## lonsdaleite-type elemental tin, (0001)-oriented surface, 3.9-Å-thick slab passivated with hydrogen
r2SCAN+D3(BJ) results
E$_{vac}$ − E$_{CBM}$: 4.4 eV

## BeSnP$_2$ (I$\bar{4}$2d), (110)-oriented surface, 5.7 Å thick film
DFT-PBEsol results
E$_{vac}$ − E$_{CBM}$: 5.2 eV

## yttrium monoaluminate, (11$\bar{2}$0) slab, ≈8-Å-thick layer with the outermost O substituted by Se, indices in the ordered crystal's lattice basis
DFT-PBEsol results
E$_{vac}$ − E$_{CBM}$: 4.4 eV

## zinc monoselenide (P4/nmm), 2D slab, thickness of 2 layers
DFT (LDA) results
E$_{vac}$ − E$_{CBM}$: 4.2 eV
measured: ZnSe (F-43m): electron affinity 3.9 eV

## ordered Mg$_{0.5}$Zn$_{0.5}$O (R$\bar{3}$m), (10$\bar{1}$0)-oriented surface, 5.3 Å thick film
HSE06@PBE results
E$_{vac}$ − E$_{CBM}$: 3.6 eV

## AlPO4 (I-4), (100) surface, 10.1 Å film
DFT-PBEsol results
E$_{vac}$ − E$_{CBM}$: 4.5 eV

## InAlAsSb (P3m1), (11-20) surface, 13.0 Å film
DFT-PBE results
E$_{vac}$ − E$_{CBM}$: 4.2 eV

## Janus SnSSe (P3m1), 2D slab, thickness of 2 layers
r2SCAN+D3(BJ) results
remark: doubtful
E$_{vac}$ − E$_{CBM}$: 5.1 eV

## TlGeF$_3$ (P2$_1$/m), 2D slab, thickness of 2 layers
DFT (LDA) results
E$_{vac}$ − E$_{CBM}$: 2.8 eV

## tantalum(V) oxide (Cmmm), (010)-oriented surface, 6.5 Å thick film
vdW-DF-cx results
E$_{vac}$ − E$_{CBM}$: 3.7 eV
measured: Ta2O5 (phase not stated): electron affinity 3.3 eV

## magnesium metagermanate (C2/m), (001)-oriented surface, 17.8 Å thick film
DFT-PBE results
E$_{vac}$ − E$_{CBM}$: 4.6 eV

## MgO, (110) film, about 10 Å thick
DFT-HSE06 results
E$_{vac}$ − E$_{CBM}$: 2.3 eV

## ordered Mg$_{0.25}$Zn$_{0.75}$S (P3m1), (11$\bar{2}$0)-oriented surface, 9.6 Å thick film
RPBE results
E$_{vac}$ − E$_{CBM}$: 2.9 eV

## w-boron nitride, (11$\bar{2}$0)-oriented surface, 12.7 Å thick film
DFT-r2SCAN results
E$_{vac}$ − E$_{CBM}$: 2.3 eV
measured: BN (cubic, F-43m): electron affinity -0.3 eV

## zircon-type ZrSiO$_4$, (110)-oriented surface, 9.4 Å thick film
DFT-PBE results
E$_{vac}$ − E$_{CBM}$: 3.5 eV

## ordered HfSe$_{1.25}$S$_{0.75}$, 2D slab
DFT-HSE06 results
E$_{vac}$ − E$_{CBM}$: 4.9 eV

## ordered Ga$_{0.5}$In$_{0.5}$Sb (P3m1), (11$\bar{2}$0)-oriented surface, 4.4 Å thick film
DFT-PBE results
E$_{vac}$ − E$_{CBM}$: 3.8 eV

## stannic sulfide, 2D slab
PBE+D3 results
E$_{vac}$ − E$_{CBM}$: 5.4 eV

## B3 aluminium antimonide, (110)-oriented surface, 4.4 Å thick film
DFT-PBEsol results
E$_{vac}$ − E$_{CBM}$: 3.8 eV
measured: electron affinity 3.65 eV (single crystal, (110) face, photoelectric threshold minus gap)

## antimony tritelluride (Pnma), 2D slab, thickness of 2 layers
PBEsol+D3 results
E$_{vac}$ − E$_{CBM}$: 3.9 eV

## SrCuSb (P6$_3$/mmc), (11$\bar{2}$0)-oriented surface, 4.5 Å thick film
WC results
E$_{vac}$ − E$_{CBM}$: 2.4 eV

## Ga$_2$AlAs$_2$Sb (P3m1), (11$\bar{2}$0)-oriented surface, 8.2 Å thick film
DFT-PBEsol results
E$_{vac}$ − E$_{CBM}$: 4.1 eV

## CdSbSe3, sheet
PBE0@PBE results
E$_{vac}$ − E$_{CBM}$: 4.1 eV

## Ga$_2$Al$_2$P$_3$Cl$_3$, (100) slab, ≈10-Å-thick layer with the outermost P substituted by As, indices in the ordered crystal's lattice basis
HSE06@PBE results
E$_{vac}$ − E$_{CBM}$: 3.7 eV